At the PBE+U level, Sr$_5$Ti$_4$CrO$_{15}$ (Cmmm) shows a magnetization M of 0.1 μB/atom.
At the DFT-PBEsol level, Ru2FeSn (Fm-3m) (+2.4% biaxial strain in the (001) plane) shows a magnetization M of 1.0 μB/atom. In experiments on unstrained Ru2FeSn (Heusler, Fm-3m), the saturation moment per atom is 0.825 μB (77 K, in a field of 7 kOe).